DFT results

* CsTlGeI$_4$ (I4mm, no. 107): r²SCAN+rVV10 m$_e$* 0.18 m0